Computed values

SrAg2PtGe (I4mm) | r²SCAN | product of resistivity and electron mean free path along the c direction: 9.903 10⁻¹⁶ Ω m²
BaTiRuAs2 (I-4m2) | r²SCAN | product of resistivity and electron mean free path along the c direction: 81.24 10⁻¹⁶ Ω m²
LaPtGe (P63/mmc) | r²SCAN | product of resistivity and electron mean free path along the c direction: 13.97 10⁻¹⁶ Ω m²
BaZn2InSn (I-4m2) | r²SCAN | product of resistivity and electron mean free path along the c direction: 32.39 10⁻¹⁶ Ω m²
rhombohedral BaIr (R-3m) | DFT-LDA | product of resistivity and electron mean free path along the c direction: 57.12 10⁻¹⁶ Ω m²
LuPtGe3 (I4mm), on the lattice of LaPtGe3 | GGA-PBEsol | product of resistivity and electron mean free path along the c direction: 37.04 10⁻¹⁶ Ω m²
Mg3CuAg2 (P4/mmm), on the lattice of Mg3AuAg2 | GGA-PBEsol | product of resistivity and electron mean free path along the c direction: 10.26 10⁻¹⁶ Ω m²
LaCuAgGe2 (I-4m2) | r²SCAN | product of resistivity and electron mean free path along the c direction: 17.48 10⁻¹⁶ Ω m²